orthorhombic Cd3ZnSeTe3 (Pmm2) was studied in PET-OMAD-S (machine-learned potential), where its Hill shear modulus equals 15.54 GPa, its E_Hill equals 41.72 GPa, its isotropic Poisson ratio (VRH) equals 0.342, its longitudinal wave velocity of the polycrystalline aggregate equals 3.349 km/s, its polycrystalline transverse sound velocity equals 1.640 km/s and its Debye temperature derived from elastic moduli equals 174.5 K.
Within MACE-MPA-0 (machine-learned potential), rhombohedral Mo3PtSe8 (R-3) is found to have a Hill shear modulus of 53.31 GPa, an E_Hill of 138.1 GPa, a single-crystal elastic constant C11 of 177.5 GPa, a single-crystal elastic constant C12 of 77.28 GPa, a single-crystal elastic constant C13 of 78.98 GPa and a single-crystal elastic constant C33 of 186.3 GPa.
Within r²SCAN+rVV10, Zr4STe7 (P3m1) is found to have a Hill shear modulus of 15.79 GPa, an E_Hill of 40.44 GPa, a single-crystal elastic constant C11 of 92.14 GPa, a single-crystal elastic constant C12 of 32.99 GPa, a single-crystal elastic constant C13 of 11.55 GPa and a single-crystal elastic constant C33 of 30.29 GPa.
Within SevenNet-l3i5 (machine-learned potential), orthorhombic NbCoMo4 (Cmmm) is found to have a Hill shear modulus of 51.48 GPa, an E_Hill of 144.2 GPa, an isotropic Poisson ratio (VRH) of 0.400, a longitudinal wave velocity of the polycrystalline aggregate of 5.711 km/s, a polycrystalline transverse sound velocity of 2.330 km/s and a Debye temperature derived from elastic moduli of 314.1 K.